Calculated properties

crystal, space group, system, method, work function [eV]
rhombohedral Cu₁₅O₈, R3̄m, (404̄1) slab, r²SCAN, 5.18
tetragonal Ti₄NiGa₁₀Ge, I4/mmm, "(001) slab, non-spin-polarized", r²SCAN, 4.38
tetragonal ZrRh₂Bi, I4/mmm, (112) slab, PBEsol, 4.10
Zr2NbGe2, P4/mbm, (310) surface, r²SCAN, 4.04
monoclinic NiCu₁₀ZnGe₄, P2₁/m, "(010) slab, non-spin-polarized", r²SCAN, 4.77
Ni6Ge2Si, P-62m, "(10-11) surface, no spin", r²SCAN, 4.64
orthorhombic ordered W₀.₅Mo₀.₅CoB, Pmn2₁, "(120) slab, non-spin-polarized", r²SCAN, 4.97
orthorhombic Zr₅Pt₂In₄, Pbam, (010) slab, r²SCAN, 4.14
hexagonal CaAl₃, P6₃/mmc, (101̄0) slab, r²SCAN, 3.37
trigonal Ni₉Ir₂Zn, P3̄m1, (101̄0) slab, r²SCAN, 4.71
rhombohedral Ti₆Ru₇Be, R3̄, (145̄0) slab, r²SCAN, 4.52
monoclinic Na₈Ta₉N₁₈, C2/m, (332̄) slab, r²SCAN, 4.51